Computed values

Crystal, Space group, System, Functional, Remark, Result
InAu2Zr3, P4/mmm, +1% axial strain in the [001] direction, r2SCAN-L, doubtful, strain energy 0.524 meV per atom
CoRuSi, P4/nmm, (001) in-plane biaxial strain of +3%, SevenNet-l3i5 (machine-learned potential), -, strain energy 13.18 meV per atom; ⟨σ_∥⟩ (tension positive) 5.895 GPa
γ-InSe, -, +2% axial strain in the [1-100] direction, rev-vdW-DF2, -, strain energy 1.838 meV per atom; tension-positive uniaxial stress 0.993 GPa
Au, Fm-3m, +1.5% biaxial strain in the (111) plane, PET-OMAD-S (machine-learned potential), -, strain energy 2.397 meV per atom; ⟨σ_∥⟩ (tension positive) 1.461 GPa